Within mBJ, Sr2ZrTiO6 in P4/mmm is found to have an electron band mass of 0.79 m0.

PdZnO2 in Pmna was studied in PBE, where its electron band mass equals 0.51 m0.

Within LDA, AlInCdO4 in R3m (biaxially strained by +1.5% in the (0001) plane) is found to have an electron band mass of 0.22 m0.

Within revPBE+SOC, CdCaPF in P4/nmm is found to have an electron band mass of 0.23 m0.

Within LDA, InScO3 in R3c is found to have an electron band mass of 0.40 m0.

SnZrMg4O8 in P2/m (biaxially strained by +3% in the (001) plane) was studied in LAK, where its electron band mass equals 0.41 m0.

Within PBEsol, SnTiZn2O6 in R3 is found to have an electron band mass of 1.30 m0.

Within PBEsol, HfAl2SrO6 in I-42m is found to have an electron band mass of 1.16 m0.

SnZrHf2O8 in Pmm2 was studied in PBE, where its electron band mass equals 0.45 m0.

K3NbO8 in I-42m was studied in PBEsol, where its electron band mass equals 2.25 m0.

Within PBE+D3(BJ), Cd2Ti2P3Cl3 in C2/m is found to have an electron band mass of 0.97 m0.

Within PBEsol, beta-copper tetraiodomercurate in I-42m (biaxially strained by -1.2% in the (100) plane) is found to have an electron band mass of 0.16 m0.

Al3P2As in Pmm2 ([001]–[100] shear strain: +1.2%) was studied in r²SCAN, where its electron band mass equals 0.31 m0.

SnZrGeSi3N8 in R3m was studied in LDA, where its electron band mass equals 0.23 m0.

Within LDA, AlInCu2Te4 in I-4 (uniaxial [110] strain of +1.2%) is found to have an electron band mass of 0.05 m0.

K2CuSb in Cmcm (-2% biaxial strain in the (001) plane) was studied in PBE, where its electron band mass equals 0.43 m0.

Ge8SSe4Te3 in Pm was studied in LDA, where its electron band mass equals 0.24 m0.

SnSi4C5 in P3m1 was studied in GFN1-xTB (tight binding), where its electron band mass equals 0.66 m0.

Al2Li2SiGe3O12 in P1 was studied in PBE, where its electron band mass equals 0.44 m0.

tin(IV) oxide in P3_221 was studied in WC, where its electron band mass equals 0.31 m0. As measured, SnO2 (rutile, P42/mnm) has an electron mass of 0.24 m_e.

yttrium monoaluminate in R32 was studied in AM05, where its electron band mass equals 0.40 m0.

Within LDA, dipotassium triselenide in Cmc2_1 (-3% (010) biaxial strain, out-of-plane dimension fixed) is found to have an electron band mass of 0.55 m0.

Within r2SCAN+D3(BJ), chromous iodide in P2_1 (biaxially strained by +3% in the (010) plane) (remark: doubtful) is found to have an electron band mass of 1.29 m0.

Within PBE, GaSc2Y3N6 in P3m1 is found to have an electron band mass of 0.29 m0.